DFT results

When K2P3 (Fddd) is calculated with r2SCAN+rVV10 (remark: without LO-TO splitting), the highest-frequency Γ mode without LO–TO splitting is 517 cm⁻¹.

We ran r²SCAN on AuRhS2 (C2/c) (remark: without LO-TO splitting) and found that its highest-frequency Γ mode without LO–TO splitting is 409 cm⁻¹.

We ran r²SCAN on L21 Cu2MnIn (remark: without LO-TO splitting) and found that its highest-frequency Γ mode without LO–TO splitting is 194 cm⁻¹.

We ran r²SCAN on YSeS (Immm) (remark: has imaginary modes; without LO-TO splitting) and found that its highest-frequency Γ mode without LO–TO splitting is 284 cm⁻¹.

When BaLu6Ge7O24 (P2_1/m) is calculated with r²SCAN (remark: without LO-TO splitting), the highest-frequency Γ mode without LO–TO splitting is 957 cm⁻¹.

We ran r²SCAN on elemental manganese (P4_132) (remark: without LO-TO splitting) and found that its highest-frequency Γ mode without LO–TO splitting is 304 cm⁻¹.

We ran r2SCAN+rVV10 on C8H4CuN2O4 (Pnma) (remark: without LO-TO splitting) and found that its highest-frequency Γ mode without LO–TO splitting is 3273 cm⁻¹.

We ran r²SCAN on dibarium silicide (Fm-3m) (remark: without LO-TO splitting) and found that its highest-frequency Γ mode without LO–TO splitting is 166 cm⁻¹.

When RbMgAuTe2 (Cmme) is calculated with r2SCAN+rVV10 (remark: has imaginary modes; without LO-TO splitting), the highest-frequency Γ mode without LO–TO splitting is 293 cm⁻¹.

We ran r²SCAN on AgPdP2O7 (C2) (remark: has imaginary modes; without LO-TO splitting) and found that its highest-frequency Γ mode without LO–TO splitting is 1112 cm⁻¹.

When TaV2O6 (P1) is calculated with r2SCAN+U (remark: without LO-TO splitting), the highest-frequency Γ mode without LO–TO splitting is 828 cm⁻¹.

We ran r2SCAN+rVV10 on W3Te4Se2 (P-6m2) (remark: without LO-TO splitting) and found that its highest-frequency Γ mode without LO–TO splitting is 292 cm⁻¹.